{"compound": "ZnInAlTe4", "space_group": "I-4", "method": "HSE06", "theoretical Eg (direct) [eV]": 2.17, "theoretical energy gap including spin-orbit interaction [eV]": 1.62, "theoretical direct gap Eg,dir with spin-orbit coupling included [eV]": 1.87}
{"compound": "Co3OF5", "space_group": "P-1", "method": "HSE06", "theoretical Eg (direct) [eV]": 2.71}
{"compound": "C16H28N2NiO8", "space_group": "P-1", "method": "HSE06", "theoretical Eg (direct) [eV]": 5.07}
{"compound": "MgCdZn2Te4", "space_group": "I-42m", "method": "HSE06", "theoretical Eg (direct) [eV]": 2.24, "theoretical energy gap including spin-orbit interaction [eV]": 1.94, "theoretical direct gap Eg,dir with spin-orbit coupling included [eV]": 1.94}